DFT results

Calculations on MoNiGa [I4mm] with HSE06 hybrid DFT yield an elastic Debye temperature of 420.8 K. With DFT (PBEsol), we obtain for MoGe [P4/nmm, No. 129] an elastic Debye temperature of 499.0 K. Calculations on Pd5Sn [C2, No. 5] with HSE06 hybrid DFT yield an elastic Debye temperature of 261.8 K. With DFT (PBEsol), we obtain for V5Al [Cmmm, No. 65] an elastic Debye temperature of 465.3 K. Calculations on Fr2KAsH2F4 [I4/mmm, No. 139] with DFT (PBEsol) yield an elastic Debye temperature of 208.1 K. With PET-OMAD-S+D3(BJ) (machine-learned potential), we obtain for CaMgAgAlS4 [I-4, No. 82] an elastic Debye temperature of 217.4 K. With DFT (PBEsol), we obtain for ZrMo3CN3 [Amm2] an elastic Debye temperature of 538.6 K. With HSEsol, we obtain for BaInPdCd [R3m, No. 160] an elastic Debye temperature of 185.5 K. With vdW-DF3-opt1, we obtain for CsNaS [P-6m2, No. 187] an elastic Debye temperature of 191.6 K. With DFT (PBEsol), we obtain for CuGaSTe [I212121, No. 24] an elastic Debye temperature of 274.9 K. With GFN1-xTB (tight binding), we obtain for In5NP4 [Imm2] an elastic Debye temperature of 264.5 K. With HSE06 hybrid DFT, we obtain for SrCu2Al [R-3m, No. 166] an elastic Debye temperature of 289.2 K. With DFT (PBEsol), we obtain for lautite (CuAsS) [Pnma, No. 62] an elastic Debye temperature of 313.8 K. With DFT (PBEsol), we obtain for NiPtPb2 [P-3m1, No. 164] an elastic Debye temperature of 209.7 K. Calculations on Ta2Ti4CN2 [C2, No. 5] with DFT (PBEsol) yield an elastic Debye temperature of 528.2 K. Calculations on Si4GeSn3 [P2] with GFN1-xTB (tight binding) yield an elastic Debye temperature of 255.3 K. With DFT (PBEsol), we obtain for RbScTe2 [R-3m, No. 166] an elastic Debye temperature of 205.4 K. Calculations on LaCoNiAs2 [I-4m2] with DFT (PBEsol) yield an elastic Debye temperature of 301.6 K. Calculations on RhCu2In [P4/mmm, No. 123] with HSE06 hybrid DFT yield an elastic Debye temperature of 342.8 K. With SG4, we obtain for MgHgTe2 [P3m1, No. 156] an elastic Debye temperature of 145.2 K. Calculations on Al2WMo [P4mm] with DFT (PBEsol) yield an elastic Debye temperature of 465.1 K. With DFT (PBEsol), we obtain for YCd2NbO6 [R3, No. 146] an elastic Debye temperature of 426.4 K. With DFT (PBEsol), we obtain for Mg2CdZn2S5 [R3m] an elastic Debye temperature of 300.5 K. Calculations on K2PbBi2 [Ibam, No. 72] with PET-MAD-S 1.6 (machine-learned potential) yield an elastic Debye temperature of 104.5 K.